First-principles data

O(Hf)2 dangling-bond defect near the a-HfO2/ML-MoS2 interface, z = 1.2 Å into amorphous HfO2, with z = 0 at interface 2 by HISS (remark: one site in one model; a metastable level in HSE06; the defect moves or rebonds away from this site; the same calculation in HSE06 missed its lab check) → Fermi level at the +1/0 charge-state crossover, relative to the monolayer MoS2 VBM 1.03 eV
interstitial hydrogen near the interface between amorphous SiO2 and monolayer MoS2, 0.4 Å inside 1L MoS2 from interface #2, 1 O neighbours at charge +1, 1 S neighbours at charge -1 by HISS (remark: one site in one model; not converged with the cell's size; the same calculation in HSE06 missed its lab check) → Fermi level at the 0/-1 charge-state crossover, relative to the monolayer MoS2 VBM 1.90 eV
O vacancy near the interface of a-Al2O3 on ML MoS2, layer: amorphous Al2O3, distance from interface 1: 1.5 Å, bonded atoms: 3 Al by HISS (remark: one site in one model; one charge is only metastable; includes a wider rearrangement of the stack; not converged with the cell's size; a lower structure may be missing; the same calculation in HSE06 missed its lab check) → Fermi level at the +2/0 charge-state crossover, relative to the monolayer MoS2 VBM 3.12 eV